U2Ru2Sn (P4/mbm) by DFT-r2SCAN -> Im ε$_{inter}$ at ħω = 3 eV 21, Im ε$_{inter}$ at ħω = 5 eV 13
tetragonal CaPt$_4$Sn$_2$ (P4$_2$/mnm, no. 136) by DFT-r2SCAN -> Im ε$_{inter}$ at ħω = 0.5 eV 52, Im ε$_{inter}$ at ħω = 0.75 eV 45, Im ε$_{inter}$ at ħω = 1 eV 29, Im ε$_{inter}$ at ħω = 1.25 eV 23, Im ε$_{inter}$ at ħω = 1.5 eV 23, Im ε$_{inter}$ at ħω = 2 eV 18
Sr2MnScO6 (Fm-3m) by r²SCAN+U -> Im ε$_{inter}$ at ħω = 3 eV 0.34, Im ε$_{inter}$ at ħω = 5 eV 4.1
hexagonal Lu$_5$Sn$_3$O (P6$_3$/mcm, no. 193) by DFT-r2SCAN -> Im ε$_{inter}$ at ħω = 0.5 eV 39, Im ε$_{inter}$ at ħω = 0.75 eV 21, Im ε$_{inter}$ at ħω = 1 eV 25, Im ε$_{inter}$ at ħω = 1.25 eV 19, Im ε$_{inter}$ at ħω = 1.5 eV 16, Im ε$_{inter}$ at ħω = 2 eV 16